DFT results

[collision-limit rate theory on PW6B95-D3(BJ)//ωB97X-D3(BJ)] gas-phase reaction ScBr3 + CH3CH2OH → Sc(CH3CH2O)Br2 + HBr (remark: the same calculation in ωB97M-V missed its lab check on rates; no saddle was found, and the real rate may be far lower; the pair may be trapped as a complex): upper bound on log10 k_HPL at 100 °C (k in cm³/molecule/s) = -11.1, upper bound on log10 k_HPL at 200 °C (k in cm³/molecule/s) = -10.8, upper bound on log10 k_HPL at 300 °C (k in cm³/molecule/s) = -10.7, upper bound on log10 k_HPL at 400 °C (k in cm³/molecule/s) = -10.5
[collision-limit rate theory on ωB97M-V//ωB97X-D3(BJ)] gas-phase abstraction from SiH(CH3)3 by atomic bromine to form Si(CH3)3 and HBr (remark: no saddle was found, and the real rate may be far lower): upper bound on log10 k_HPL at 100 °C (k in cm³/molecule/s) = -13.7, upper bound on log10 k_HPL at 200 °C (k in cm³/molecule/s) = -12.5, upper bound on log10 k_HPL at 300 °C (k in cm³/molecule/s) = -11.6, upper bound on log10 k_HPL at 400 °C (k in cm³/molecule/s) = -11.0
[collision-limit rate theory on PBE0-D3(BJ)//ωB97X-D3(BJ)] exchange reaction TiHI3(g) + AlH3(g) → TiH2I2(g) + AlH2I(g) (remark: not checked against measurements; no saddle was found, and the real rate may be far lower; the pair may be trapped as a complex): upper bound on log10 k_HPL at 100 °C (k in cm³/molecule/s) = -13.9, upper bound on log10 k_HPL at 200 °C (k in cm³/molecule/s) = -12.6, upper bound on log10 k_HPL at 300 °C (k in cm³/molecule/s) = -11.7, upper bound on log10 k_HPL at 400 °C (k in cm³/molecule/s) = -11.0
[collision-limit rate theory on PBE0-D3(BJ)//ωB97X-D3(BJ)] the gas-phase ligand exchange TiHBr3 + BH3 → TiH2Br2 + BH2Br (remark: not checked against measurements; no saddle was found, and the real rate may be far lower; the pair may be trapped as a complex): upper bound on log10 k_HPL at 100 °C (k in cm³/molecule/s) = -23.4, upper bound on log10 k_HPL at 200 °C (k in cm³/molecule/s) = -20.1, upper bound on log10 k_HPL at 300 °C (k in cm³/molecule/s) = -17.9, upper bound on log10 k_HPL at 400 °C (k in cm³/molecule/s) = -16.4
[collision-limit rate theory on ωB97M-V//ωB97X-D3(BJ)] gas-phase protolysis ScCp2Cl + HBr → ScCp2Br + HCl (remark: this method missed its lab check on rates; no saddle was found, and the real rate may be far lower): upper bound on log10 k_HPL at 100 °C (k in cm³/molecule/s) = -9.7, upper bound on log10 k_HPL at 200 °C (k in cm³/molecule/s) = -9.7, upper bound on log10 k_HPL at 300 °C (k in cm³/molecule/s) = -9.7, upper bound on log10 k_HPL at 400 °C (k in cm³/molecule/s) = -9.7